According to r2SCAN-D4/SMD//B3LYP-D4, hydrolytic cleavage of the gallium–phosphorus bond of the GaP model compound GaCl$_{2}$(H$_{2}$O)-PH$_{2}$ by H2O in an aqueous medium (extra explicit H2O: 3, medium: pure water, reaction: hydrolysis) (remark: this method missed its lab check; in ωB97M-V/SMD it lies below a neighboring minimum, so is no barrier from that side; includes the metal's uptake of water; the metal may hold too few waters) has a Gibbs free energy of TS2 (Ga–P bond cleavage) relative to the separated reactants at 25 °C of 6.3 kJ/mol.
At the LC-ωPBE-D3(BJ)/SMD//B3LYP-D4 level, the aqueous cleavage of the Si-O bond of Si(OSiH3)3-OSiH3 (a cluster model of SiO2) by HF2⁻ (3 further explicit waters, etchant at 1 mol/L, associative path) (remark: this method missed its lab check; the vibrations don't confirm a saddle) shows a relative free energy of the second transition structure (H transfer) at 25 °C, with the sum of the isolated reactants set to zero of 48.8 kJ/mol.